Within PBEsol, InWN3 in Pmc21 is found to have a k (193 nm) of 1.879.
Cs2PdHg2Cl8 in C2/m was studied in r2SCAN, where its effective mass of electrons equals 2.23 mₑ.
Within HSE06, MgSc2N in P63/mmc is found to have a calculated band-gap energy of 0.00 eV.
Within SOGGA11, Mo3WO12 in Cm (+3% biaxial strain in the (001) plane, other dimensions held) is found to have a calculated minimum direct energy gap of 2.230 eV.